formula & system & functional & remark & result \\
\hline
surface dissociation step CH$_2$NCH* + * → CHNCH* + H* on Al/Co-terminated CoAl(110) & - & RPBE//rev-vdW-DF2 & not checked against measurements & reaction energy relative to isolated adsorbed species, without coadsorbate interactions 0.23 eV \\
(100) HfF$_4$ & reaction Hf* + F* + HNMe2(g) → Hf(NMe2)* + HF(g) at a top Hf atom (originally bonded to 6 F), 1.52 nm² cell & RPBE//r²SCAN+rVV10 & not checked against measurements & ΔE$_{rxn}$ for the ligand-uptake step 1.18 eV \\